Relaxed structures from a DFT study of W on Si's site near the interface of SiO2 on Si(001) (model 3)

They can include metastable forms and reference structures, such as a clean host or a free molecule. Learned potentials proposed many of the starting structures, and made any amorphous part.

A periodic cell (H6O69Si132W, charge -1, net moment 1 μB), relaxed in r2SCAN:
208
Lattice="10.8886 0 0 0 10.8886 0 0.5359 0.1607 30.0152" pbc="T T T"
O 2.713 8.143 0.24
O 8.403 2.871 0.325
Si 3.861 9.236 0.649
Si 1.291 1.235 0.724
Si 7.314 1.709 0.679
Si 1.545 7.095 0.7
Si 9.088 9.131 0.748
Si 4.275 4.348 0.753
Si 7.437 7.401 0.787
Si 9.549 3.886 0.898
Si 5.605 2.806 1.934
Si 2.846 0.025 1.974
Si 8.245 0.026 2.032
Si 2.774 5.559 2.041
Si 8.349 5.58 2.002
Si 5.568 8.243 1.954
Si 10.898 8.255 2.016
Si 0.122 2.652 2.187
Si 4.232 1.416 3.305
Si 6.941 4.181 3.335
Si 1.499 4.112 3.407
Si 9.685 6.842 3.447
Si 4.218 6.876 3.366
Si 1.438 9.594 3.361
Si 6.829 9.627 3.398
Si 9.617 1.31 3.474
Si 2.879 2.753 4.715
Si 8.268 2.777 4.713
Si 5.561 5.494 4.72
Si 2.831 8.231 4.698
Si 8.251 8.229 4.708
Si 5.522 0.087 4.761
Si 0.144 5.464 4.773
Si 0.116 10.89 4.799
Si 1.49 1.402 6.09
Si 6.917 1.431 6.099
Si 4.219 4.123 6.088
Si 9.646 4.1 6.098
Si 1.512 6.846 6.092
Si 6.917 6.859 6.09
Si 9.62 9.537 6.119
Si 4.164 9.584 6.093
Si 8.276 0.047 7.446
Si 2.86 5.48 7.448
Si 8.285 5.475 7.427
Si 5.542 8.217 7.435
Si 11.004 8.178 7.437
Si 2.821 0.04 7.456
Si 11.008 2.745 7.45
Si 5.567 2.777 7.453
Si 4.194 1.41 8.785
Si 9.643 1.388 8.826
Si 1.494 4.104 8.797
Si 6.94 4.122 8.813
Si 4.21 6.847 8.823
Si 9.658 6.811 8.793
Si 1.462 9.548 8.802
Si 6.903 9.577 8.802
Si 5.534 0.065 10.141
Si 11.017 5.444 10.142
Si 8.277 8.177 10.104
Si 2.86 2.755 10.158
Si 8.282 2.756 10.181
Si 5.586 5.477 10.163
Si 2.828 8.206 10.164
Si 11.003 10.897 10.166
Si 1.508 1.371 11.502
Si 6.869 1.416 11.534
Si 4.236 4.108 11.526
Si 9.672 4.104 11.534
Si 1.494 6.787 11.505
Si 6.956 6.833 11.518
Si 9.615 9.511 11.483
Si 4.18 9.607 11.509
Si 11.05 2.721 12.842
Si 10.952 8.101 12.81
Si 5.569 8.235 12.791
Si 8.208 10.858 12.792
Si 2.899 5.465 12.875
Si 8.314 5.466 12.898
Si 2.839 10.939 12.928
Si 5.551 2.787 12.967
Si 9.596 1.321 14.059
Si 1.424 9.446 14.11
Si 1.559 4.059 14.209
Si 4.274 6.905 14.186
Si 6.879 9.532 14.232
Si 6.964 4.165 14.323
Si 9.66 6.797 14.309
Si 4.19 1.42 14.364
Si 10.873 10.749 15.373
Si 8.369 2.681 15.518
Si 2.811 8.187 15.503
Si 11.097 5.392 15.569
Si 5.752 5.757 15.626
Si 8.254 8.193 15.614
Si 3.032 2.975 15.745
Si 5.573 10.905 15.651
O 1.053 0.856 16.127
Si 10.107 3.646 16.766
Si 4.207 4.63 16.847
Si 7.256 1.145 16.902
Si 1.787 6.565 16.861
Si 4.008 9.63 16.881
Si 9.389 9.751 16.884
Si 0.81 2.004 17.241
O 2.324 2.606 17.243
Si 6.913 7.119 17.224
O 3.008 5.615 17.413
O 8.339 10.906 17.425
H 3.112 10.557 17.629
O 4.993 4.001 18.134
H 9.724 4.024 18.139
O 6.719 1.968 18.213
O 1.068 7.211 18.176
O 9.975 8.991 18.225
Si 5.398 8.527 18.359
O 11.185 1.236 18.577
Si 6.291 3.386 18.859
O 7.547 4.422 18.857
O 9.553 6.42 18.918
Si 10.606 7.663 18.921
Si 7.979 5.987 19.085
O 6.024 9.792 19.237
O 4.799 7.496 19.507
Si 10.909 1.209 20.162
O 5.838 3.114 20.376
O 11.038 8.082 20.427
O 9.323 1.145 20.551
O 4.678 0.762 20.727
O 0.657 2.562 20.746
O 7.728 6.232 20.691
Si 5.665 10.374 20.71
O 0.685 10.73 20.748
O 3.256 2.922 21.006
Si 4.593 7.636 21.11
Si 4.723 2.308 21.215
Si 10.926 9.381 21.38
O 7.033 10.864 21.4
O 1.603 4.92 21.478
O 3.074 7.204 21.454
O 4.921 9.175 21.523
Si 1.798 3.297 21.609
O 9.342 9.644 21.63
Si 8.597 0.192 21.655
O 5.558 6.666 21.963
Si 7.027 6.029 22.14
Si 2.403 6.031 22.34
O 6.959 4.478 22.63
O 5.208 2.454 22.758
O 0.777 9.101 22.78
O 8.774 0.84 23.119
O 1.591 2.754 23.113
O 3.573 5.205 23.1
O 7.78 6.841 23.32
O 1.497 6.689 23.497
Si 6.203 3.417 23.605
H 2.028 3.194 23.851
Si 0.707 8.014 23.97
O 10.089 7.562 24.233
O 7.214 2.472 24.437
Si 8.117 1.135 24.557
O 5.354 4.254 24.705
Si 3.968 5.074 24.653
Si 8.636 7.072 24.667
O 7.234 10.737 25.042
O 2.741 4.21 25.281
O 4.134 6.524 25.329
O 1.307 8.651 25.31
O 8.732 5.692 25.524
O 9.332 1.415 25.58
O 8.009 8.241 25.594
O 5.49 8.782 25.798
H 2.855 10.562 25.894
Si 6.978 9.422 25.963
O 0.729 2.732 26.15
Si 4.563 7.612 26.455
Si 2.149 9.411 26.466
Si 1.998 3.624 26.592
Si 10.166 2.222 26.698
Si 8.957 5.149 27.039
O 3.23 8.323 27.029
O 9.345 3.572 27.079
O 3.068 2.686 27.353
O 1.604 4.882 27.511
O 7.163 9.872 27.532
O 5.3 4.111 27.595
O 5.38 6.801 27.594
O 1.147 9.938 27.622
O 10.148 6.029 27.726
O 10.435 1.176 27.908
O 7.59 5.358 27.86
Si 6.025 5.444 28.207
Si 4.316 3.027 28.312
W 6.198 0.182 28.605
Si 0.578 5.562 28.56
Si 11.038 10.73 28.625
O 5.017 1.631 28.707
O 7.571 1.298 29.148
O 4.873 9.892 29.144
O 9.9 9.705 29.165
O 1.346 6.753 29.323
H 7.691 7.312 29.37
H 2.333 2.177 29.618
O 10.997 4.455 29.62
O 3.84 3.742 29.681
O 5.805 5.443 29.817
O 0.885 0.264 29.997

A periodic cell (H6O69Si132W, charge +2), relaxed in r2SCAN:
208
Lattice="10.8886 0 0 0 10.8886 0 0.5359 0.1607 30.0152" pbc="T T T"
O 2.713 8.152 0.24
O 8.405 2.877 0.321
Si 1.538 7.097 0.644
Si 3.866 9.237 0.629
Si 1.275 1.232 0.668
Si 7.332 1.706 0.661
Si 4.278 4.335 0.697
Si 7.427 7.395 0.734
Si 9.08 9.131 0.693
Si 9.556 3.898 0.863
Si 2.841 0.042 1.945
Si 5.606 2.807 1.923
Si 5.574 8.231 1.939
Si 8.265 0.021 2.027
Si 2.771 5.548 2.002
Si 8.338 5.585 1.98
Si 10.894 8.26 1.991
Si 0.133 2.655 2.159
Si 4.233 1.416 3.279
Si 6.947 4.176 3.307
Si 4.215 6.861 3.326
Si 1.443 9.596 3.319
Si 9.634 1.315 3.443
Si 1.501 4.115 3.375
Si 9.683 6.843 3.414
Si 6.836 9.621 3.37
Si 5.527 0.083 4.75
Si 2.88 2.751 4.709
Si 8.275 2.775 4.712
Si 5.562 5.49 4.711
Si 2.832 8.225 4.685
Si 8.256 8.223 4.711
Si 0.145 5.467 4.762
Si 0.127 10.887 4.792
Si 1.493 1.399 6.076
Si 6.918 1.427 6.083
Si 4.221 4.123 6.072
Si 9.651 4.104 6.083
Si 1.51 6.848 6.076
Si 6.915 6.853 6.075
Si 9.626 9.541 6.104
Si 4.169 9.581 6.072
Si 8.286 5.473 7.439
Si 5.542 8.215 7.444
Si 8.277 0.047 7.459
Si 11.011 2.743 7.461
Si 5.571 2.774 7.464
Si 2.861 5.481 7.457
Si 11.011 8.178 7.452
Si 2.826 10.925 7.464
Si 4.195 1.41 8.787
Si 9.644 1.389 8.829
Si 1.496 4.104 8.798
Si 6.938 4.123 8.816
Si 4.21 6.846 8.825
Si 9.657 6.812 8.795
Si 1.466 9.552 8.807
Si 6.903 9.575 8.803
Si 8.276 8.175 10.134
Si 5.537 0.063 10.168
Si 2.862 2.755 10.187
Si 8.283 2.755 10.21
Si 11.018 5.444 10.169
Si 5.585 5.477 10.192
Si 2.83 8.203 10.194
Si 11.006 10.899 10.195
Si 1.507 1.374 11.524
Si 4.235 4.111 11.548
Si 1.492 6.787 11.525
Si 6.954 6.833 11.541
Si 9.614 9.514 11.502
Si 4.181 9.607 11.53
Si 6.866 1.42 11.552
Si 9.669 4.107 11.555
Si 10.951 8.1 12.848
Si 5.57 8.235 12.836
Si 8.204 10.86 12.827
Si 11.05 2.72 12.889
Si 2.895 5.465 12.916
Si 8.314 5.467 12.942
Si 5.554 2.79 13.008
Si 2.84 10.94 12.967
Si 9.583 1.328 14.089
Si 1.425 9.447 14.138
Si 1.554 4.064 14.248
Si 4.269 6.903 14.22
Si 9.661 6.799 14.346
Si 6.882 9.536 14.267
Si 4.191 1.422 14.393
Si 6.963 4.169 14.361
Si 10.875 10.755 15.41
Si 2.81 8.19 15.543
Si 8.373 2.685 15.57
Si 11.094 5.393 15.621
Si 5.754 5.766 15.669
Si 8.263 8.203 15.655
Si 5.573 10.909 15.689
Si 3.039 2.979 15.789
O 1.059 0.9 16.094
Si 10.113 3.646 16.821
Si 7.252 1.147 16.948
Si 4.21 4.636 16.895
Si 1.785 6.574 16.911
Si 4.007 9.638 16.91
Si 9.4 9.76 16.94
Si 0.819 1.994 17.271
O 2.332 2.601 17.271
Si 6.921 7.125 17.253
O 3.008 5.62 17.44
O 8.338 10.909 17.449
H 3.099 10.569 17.638
O 6.71 1.972 18.241
O 4.997 4.003 18.164
H 9.731 4.021 18.192
O 1.07 7.227 18.21
O 9.979 8.993 18.263
Si 5.402 8.537 18.391
O 11.186 1.172 18.56
Si 6.294 3.391 18.901
O 7.552 4.423 18.855
O 9.557 6.42 18.923
Si 10.607 7.665 18.971
Si 7.989 5.982 19.111
O 6.023 9.809 19.242
O 4.8 7.495 19.51
Si 10.918 1.19 20.159
O 5.846 3.122 20.41
O 9.33 1.131 20.529
O 11.03 8.078 20.471
O 4.684 0.769 20.738
O 0.67 2.565 20.68
O 7.722 6.235 20.698
Si 5.668 10.38 20.73
O 0.7 10.725 20.764
O 3.258 2.927 21.006
Si 4.584 7.637 21.119
Si 4.719 2.311 21.24
O 1.597 4.923 21.443
O 3.062 7.21 21.443
Si 10.937 9.388 21.42
O 7.043 10.857 21.407
O 4.924 9.173 21.525
Si 1.788 3.3 21.579
Si 8.605 0.203 21.657
O 9.357 9.659 21.674
O 5.545 6.657 21.961
Si 7.014 6.025 22.146
Si 2.394 6.026 22.317
O 6.96 4.477 22.634
O 5.201 2.455 22.783
O 0.798 9.106 22.814
O 8.777 0.898 23.1
O 1.542 2.754 23.076
O 3.569 5.199 23.072
O 7.762 6.85 23.317
O 1.5 6.672 23.491
Si 6.199 3.426 23.615
H 1.998 3.172 23.813
Si 0.711 7.99 23.975
O 10.091 7.536 24.218
Si 8.112 1.155 24.537
O 7.205 2.488 24.467
Si 3.958 5.08 24.625
Si 8.638 7.061 24.648
O 5.352 4.279 24.707
O 7.228 10.74 24.993
O 2.738 4.204 25.255
O 4.103 6.529 25.317
O 1.289 8.596 25.345
O 8.716 5.682 25.512
O 9.31 1.394 25.595
O 8.023 8.236 25.585
O 5.49 8.785 25.748
H 2.819 10.561 25.838
Si 6.978 9.413 25.882
O 0.717 2.729 26.122
Si 4.56 7.621 26.416
Si 2.148 9.406 26.443
Si 1.988 3.617 26.549
Si 10.16 2.221 26.677
Si 8.948 5.139 27.017
O 3.258 8.358 27.029
O 9.346 3.567 27.086
O 3.05 2.674 27.33
O 1.605 4.87 27.491
O 7.145 9.891 27.468
O 5.275 4.134 27.56
O 5.395 6.825 27.564
O 1.174 9.944 27.631
O 10.132 6.027 27.718
O 10.444 1.19 27.909
O 7.589 5.344 27.862
Si 4.317 3.021 28.244
Si 6.019 5.459 28.16
Si 0.577 5.565 28.513
W 6.221 0.17 28.559
O 5.062 1.623 28.585
Si 11.04 10.733 28.593
O 9.89 9.705 29.128
O 4.911 9.888 29.146
O 7.603 1.248 29.159
O 1.347 6.764 29.28
H 7.68 7.3 29.323
H 2.296 2.157 29.544
O 11.018 4.48 29.618
O 3.871 3.659 29.669
O 5.784 5.449 29.781
O 0.849 0.246 30.009

A periodic cell (H6O69Si132W, net moment 2 μB), relaxed in r2SCAN:
208
Lattice="10.8886 0 0 0 10.8886 0 0.5359 0.1607 30.0152" pbc="T T T"
O 2.728 8.157 0.249
O 8.383 2.843 0.358
Si 1.297 1.31 0.749
Si 4.383 4.178 0.657
Si 1.553 7.089 0.664
Si 3.852 9.259 0.708
Si 7.234 1.765 0.805
Si 7.442 7.407 0.789
Si 9.112 9.144 0.759
Si 9.52 3.879 0.91
Si 2.771 5.424 1.882
Si 8.226 0.018 2.046
Si 2.826 0.058 2.012
Si 8.343 5.588 2.024
Si 5.559 8.211 1.976
Si 0.038 8.253 2.022
Si 5.655 2.879 2.125
Si 0.073 2.644 2.227
Si 4.189 6.778 3.292
Si 4.227 1.428 3.357
Si 1.492 4.105 3.385
Si 1.436 9.601 3.381
Si 6.822 9.606 3.412
Si 9.585 1.295 3.503
Si 6.986 4.24 3.452
Si 9.696 6.85 3.451
Si 2.856 2.76 4.741
Si 2.834 8.182 4.664
Si 8.252 8.222 4.73
Si 5.524 0.073 4.785
Si 8.28 2.772 4.778
Si 0.153 5.463 4.775
Si 5.54 5.516 4.767
Si 0.105 10.886 4.824
Si 1.479 1.399 6.111
Si 6.909 1.421 6.132
Si 4.209 4.119 6.114
Si 9.669 4.101 6.126
Si 1.513 6.841 6.099
Si 6.908 6.87 6.119
Si 4.162 9.548 6.083
Si 9.616 9.532 6.142
Si 8.28 5.47 7.447
Si 8.274 0.041 7.481
Si 11.016 2.741 7.491
Si 5.557 2.767 7.484
Si 2.855 5.48 7.476
Si 5.54 8.222 7.47
Si 11.005 8.17 7.459
Si 2.818 10.907 7.457
Si 4.186 1.39 8.802
Si 1.498 4.1 8.83
Si 6.937 4.115 8.833
Si 4.211 6.841 8.848
Si 9.655 6.804 8.813
Si 1.462 9.543 8.821
Si 6.9 9.576 8.835
Si 9.644 1.383 8.855
Si 8.276 8.17 10.138
Si 5.532 0.062 10.176
Si 2.861 2.742 10.189
Si 8.28 2.751 10.212
Si 11.012 5.44 10.173
Si 5.585 5.471 10.193
Si 2.827 8.201 10.193
Si 11.006 10.892 10.197
Si 1.507 1.365 11.536
Si 1.491 6.783 11.529
Si 6.955 6.823 11.548
Si 9.616 9.506 11.511
Si 4.18 9.598 11.539
Si 6.869 1.412 11.561
Si 4.238 4.099 11.554
Si 9.669 4.099 11.564
Si 10.953 8.093 12.843
Si 5.569 8.227 12.824
Si 8.207 10.855 12.824
Si 11.046 2.714 12.879
Si 2.895 5.459 12.902
Si 8.313 5.459 12.935
Si 5.557 2.781 13.001
Si 2.84 10.931 12.962
Si 9.59 1.317 14.093
Si 1.425 9.436 14.14
Si 1.555 4.057 14.238
Si 4.269 6.896 14.212
Si 9.663 6.79 14.339
Si 6.882 9.525 14.257
Si 4.198 1.411 14.39
Si 6.966 4.158 14.359
Si 10.881 10.747 15.402
Si 2.812 8.18 15.534
Si 8.37 2.677 15.562
Si 11.096 5.386 15.605
Si 5.752 5.755 15.649
Si 8.263 8.194 15.636
Si 5.575 10.895 15.677
Si 3.043 2.973 15.759
O 1.074 0.866 16.115
Si 10.119 3.633 16.803
Si 7.254 1.13 16.931
Si 4.208 4.626 16.868
Si 1.789 6.56 16.894
Si 4.009 9.626 16.908
Si 9.399 9.747 16.915
Si 6.915 7.116 17.229
Si 0.833 1.995 17.252
O 2.345 2.601 17.256
O 3.009 5.606 17.434
O 8.343 10.896 17.445
H 3.11 10.556 17.647
O 4.99 3.982 18.142
O 6.702 1.941 18.236
H 9.752 4.002 18.182
O 1.073 7.207 18.205
O 9.977 8.978 18.245
Si 5.406 8.521 18.378
O 0.331 1.206 18.573
O 7.549 4.395 18.823
Si 6.287 3.368 18.871
O 9.554 6.401 18.905
Si 10.603 7.648 18.945
Si 7.98 5.96 19.058
O 6.037 9.784 19.246
O 4.802 7.485 19.512
Si 10.92 1.192 20.155
O 5.832 3.109 20.386
O 9.323 1.12 20.49
O 11.017 8.064 20.452
O 7.695 6.209 20.646
O 4.678 0.753 20.721
O 0.65 2.551 20.745
Si 5.669 10.369 20.719
O 0.689 10.715 20.749
O 3.245 2.907 21
Si 4.592 7.628 21.118
Si 4.712 2.296 21.218
Si 10.923 9.376 21.394
O 7.037 10.867 21.405
O 1.605 4.908 21.486
O 3.075 7.188 21.453
O 4.924 9.168 21.526
Si 8.605 0.204 21.63
Si 1.792 3.284 21.613
O 9.343 9.652 21.649
O 5.558 6.66 21.968
Si 7.019 5.997 22.103
Si 2.41 6.017 22.348
O 6.938 4.452 22.591
O 5.186 2.439 22.763
O 0.789 9.099 22.785
O 8.816 0.919 23.058
O 1.586 2.74 23.116
O 3.572 5.197 23.122
O 7.832 6.79 23.245
O 1.516 6.685 23.506
Si 6.187 3.413 23.59
H 2.027 3.173 23.856
Si 0.718 8.005 23.967
O 10.107 7.533 24.217
O 7.217 2.486 24.416
Si 8.133 1.161 24.493
Si 8.651 7.029 24.605
O 5.359 4.262 24.694
Si 3.966 5.072 24.679
O 7.251 10.732 24.895
O 2.744 4.204 25.315
O 1.297 8.645 25.314
O 4.119 6.526 25.359
O 8.732 5.671 25.494
O 7.978 8.207 25.476
O 9.32 1.421 25.556
O 5.463 8.82 25.645
Si 6.972 9.411 25.792
H 2.788 10.635 25.814
O 0.709 2.748 26.171
Si 4.561 7.685 26.399
Si 2.132 9.472 26.422
Si 1.979 3.638 26.624
Si 10.136 2.238 26.681
Si 8.907 5.147 27.019
O 3.261 8.439 26.995
O 9.3 3.573 27.077
O 3.018 2.714 27.434
O 5.081 4.376 27.431
O 7.199 9.855 27.351
O 1.552 4.908 27.519
O 5.383 1.686 27.582
O 5.423 6.986 27.587
O 1.132 9.989 27.587
O 10.075 6.03 27.749
O 7.516 5.359 27.802
O 10.361 1.193 27.904
Si 4.512 2.961 28.01
Si 5.956 5.554 28.132
W 6.215 11.039 28.418
Si 0.523 5.586 28.56
Si 11.046 10.781 28.604
O 9.937 9.75 29.196
O 1.298 6.795 29.303
O 4.901 10.038 29.278
O 7.109 1.508 29.4
H 7.709 7.293 29.375
O 4.425 3.176 29.619
O 10.973 4.488 29.653
O 5.736 5.442 29.743
H 2.378 2.408 29.784
O 0.958 0.366 29.922

A periodic cell (H6O69Si132W, charge -1, net moment 1 μB), relaxed in r2SCAN:
208
Lattice="10.8886 0 0 0 10.8886 0 0.5359 0.1607 30.0152" pbc="T T T"
O 2.822 8.241 0.147
O 8.298 2.717 0.185
Si 7.12 1.577 0.556
Si 1.649 7.184 0.621
Si 1.31 1.229 0.712
Si 4.287 4.385 0.728
Si 9.086 9.137 0.735
Si 3.997 9.31 0.656
Si 9.413 3.769 0.775
Si 7.42 7.398 0.777
Si 5.577 2.804 1.927
Si 8.305 5.52 1.935
Si 2.846 0.016 1.985
Si 8.194 0.027 2.001
Si 2.795 5.612 2.011
Si 5.568 8.201 2.016
Si 0.045 8.263 1.958
Si 0.059 2.642 2.114
Si 4.21 1.427 3.301
Si 1.465 4.124 3.318
Si 6.905 4.171 3.321
Si 9.691 6.805 3.35
Si 9.586 1.3 3.434
Si 4.215 6.859 3.403
Si 1.431 9.594 3.352
Si 6.836 9.611 3.402
Si 5.515 0.086 4.749
Si 2.838 2.767 4.677
Si 8.251 2.77 4.693
Si 0.133 5.46 4.731
Si 5.553 5.474 4.74
Si 2.819 8.232 4.704
Si 8.27 8.196 4.672
Si 0.093 10.89 4.777
Si 1.467 1.407 6.065
Si 6.907 1.425 6.088
Si 4.191 4.108 6.079
Si 9.636 4.1 6.068
Si 1.493 6.837 6.075
Si 6.92 6.852 6.074
Si 9.616 9.521 6.096
Si 4.159 9.589 6.086
Si 2.807 0.048 7.445
Si 10.994 2.745 7.44
Si 5.55 2.765 7.449
Si 2.844 5.477 7.445
Si 8.28 5.47 7.422
Si 5.542 8.216 7.427
Si 10.997 8.172 7.435
Si 8.267 10.922 7.435
Si 4.183 1.403 8.787
Si 9.635 1.38 8.815
Si 1.481 4.099 8.794
Si 6.927 4.117 8.803
Si 4.205 6.843 8.813
Si 9.65 6.806 8.791
Si 1.456 9.549 8.795
Si 6.896 9.572 8.8
Si 8.27 8.172 10.114
Si 5.527 0.059 10.15
Si 8.273 2.749 10.181
Si 2.85 2.753 10.166
Si 11.009 5.442 10.151
Si 5.579 5.474 10.167
Si 2.825 8.204 10.165
Si 10.998 10.896 10.17
Si 1.502 1.368 11.512
Si 6.864 1.412 11.539
Si 4.23 4.107 11.533
Si 9.663 4.099 11.538
Si 1.489 6.787 11.508
Si 6.949 6.827 11.526
Si 9.61 9.51 11.488
Si 4.177 9.599 11.518
Si 10.949 8.099 12.822
Si 5.567 8.23 12.809
Si 8.204 10.857 12.807
Si 11.044 2.718 12.858
Si 2.894 5.466 12.888
Si 8.309 5.462 12.914
Si 2.836 10.936 12.942
Si 5.55 2.785 12.979
Si 9.591 1.32 14.075
Si 1.421 9.442 14.124
Si 1.554 4.061 14.223
Si 4.272 6.898 14.201
Si 6.879 9.529 14.247
Si 6.961 4.163 14.34
Si 9.658 6.795 14.322
Si 4.192 1.415 14.376
Si 10.876 10.751 15.391
Si 8.368 2.68 15.539
Si 2.809 8.183 15.515
Si 11.093 5.39 15.589
Si 5.755 5.758 15.646
Si 8.259 8.195 15.63
Si 5.571 10.902 15.668
Si 3.037 2.977 15.753
O 1.062 0.867 16.121
Si 10.111 3.639 16.786
Si 7.253 1.143 16.921
Si 4.211 4.628 16.865
Si 1.788 6.565 16.878
Si 4.004 9.627 16.893
Si 9.395 9.752 16.906
O 2.333 2.608 17.248
Si 6.918 7.122 17.237
Si 0.821 2 17.254
O 3.007 5.611 17.421
O 8.34 10.905 17.434
H 3.102 10.556 17.631
O 4.994 3.995 18.146
O 6.718 1.969 18.223
H 9.731 4.016 18.16
O 1.074 7.219 18.185
O 9.98 8.99 18.238
Si 5.396 8.526 18.37
O 11.204 1.223 18.579
O 7.552 4.425 18.841
Si 6.296 3.388 18.876
O 9.563 6.419 18.909
Si 10.613 7.665 18.942
Si 7.99 5.985 19.094
O 6.016 9.8 19.226
O 4.802 7.489 19.506
Si 10.937 1.199 20.172
O 5.859 3.121 20.391
O 11.045 8.079 20.441
O 9.35 1.129 20.54
O 4.71 0.768 20.743
O 0.692 2.552 20.743
O 7.742 6.23 20.689
Si 5.682 10.37 20.716
O 0.721 10.719 20.743
O 3.284 2.916 21.018
Si 4.602 7.629 21.116
Si 4.752 2.311 21.245
Si 10.961 9.381 21.402
O 7.068 10.831 21.375
O 1.633 4.907 21.488
O 3.086 7.192 21.455
O 4.929 9.171 21.514
Si 1.826 3.286 21.625
Si 8.621 0.193 21.666
O 9.384 9.652 21.663
O 5.576 6.663 21.952
Si 7.046 6.031 22.149
Si 2.429 6.019 22.357
O 6.981 4.483 22.628
O 5.24 2.462 22.779
O 0.844 9.099 22.781
O 8.77 0.881 23.1
O 1.616 2.737 23.122
O 3.604 5.214 23.122
O 7.801 6.858 23.307
O 1.513 6.675 23.501
Si 6.239 3.429 23.628
H 2.033 3.176 23.873
Si 0.741 8.01 23.973
O 10.111 7.584 24.189
O 7.255 2.495 24.449
Si 8.153 1.153 24.573
O 5.39 4.279 24.714
Si 3.995 5.084 24.684
Si 8.665 7.096 24.654
O 7.284 10.742 25.023
O 2.77 4.206 25.294
O 1.347 8.622 25.318
O 4.145 6.532 25.366
O 9.441 1.438 25.497
O 8.772 5.713 25.499
O 8.055 8.257 25.58
O 5.539 8.783 25.734
H 2.834 10.595 25.858
Si 7.022 9.438 25.98
O 0.792 2.689 26.155
Si 4.619 7.651 26.451
Si 2.177 9.428 26.454
Si 2.034 3.605 26.607
Si 10.196 2.229 26.674
O 9.452 3.624 27.038
Si 9 5.177 27.016
O 3.299 8.394 27.032
O 3.112 2.69 27.376
O 7.429 1.667 27.506
O 1.603 4.859 27.519
O 7.174 9.861 27.518
O 5.278 4.203 27.57
O 5.441 6.864 27.605
O 1.154 9.932 27.605
O 10.177 6.083 27.712
O 7.631 5.368 27.843
O 10.434 1.179 27.895
Si 6.065 5.485 28.193
Si 4.354 3.088 28.33
W 6.589 0.555 28.511
Si 0.584 5.564 28.551
Si 11.048 10.736 28.599
O 5.094 1.775 28.815
O 9.915 9.714 29.163
O 1.402 6.731 29.318
H 7.643 7.372 29.36
O 5.396 10.133 29.489
O 10.917 4.46 29.587
H 2.406 2.202 29.657
O 3.801 3.872 29.651
O 5.866 5.45 29.816
O 0.924 0.267 29.961
